Calculated properties

HSE06 hybrid DFT predicts that an As dangling-bond defect (Ga2In back-bonded) in the near-interface region of the Al₂O₃/In₀.₅Ga₀.₅As(110) stack (1.1 Å into the In0.5Ga0.5As from interface 2, the lower (110) face of In0.5Ga0.5As against Al2O3, total charge -1, reaction: As-H + H in a bond of the channel → bare As + H2) (remark: one path at one site in one model; the bonds that change differ from those named; the reactants have a lower arrangement; not checked against measurements) has an energy of the initial state relative to the neutral dangling bond alone, H2 in the gas and an electron at the conduction edge of In0.5Ga0.5As of 1.49 eV.